With r2SCAN on HSE06 geometries, we obtain for substitutional chlorine on the oxygen site next to substitutional hafnium on the zirconium site in monoclinic zirconia (space group P2$_1$/c) (charge 0, spin 1/2, on the O site with 3 Zr at a mean 2.09 Å, about C1 symmetry, nucleus: Zr with 7 O at 2.03 to 2.32 Å, 4.02 Å from the atom with the most spin) a net spin on the atom (in its Voronoi cell) of 0.030 electrons.